Calculated properties

When L12 CrPd3 (space group Pm-3m) is calculated with r²SCAN, the unscreened plasma energy of free electrons is 4.91 eV, the lowest plasmon is 8.32 eV, the plasmonic quality −ε1/ε2 at 633 nm is 0.86, the sunlight absorbed by an opaque piece is 29 %, the daylight through a 10 nm film is 32 % and the mean interband ε2 from 800 to 2500 nm is 47.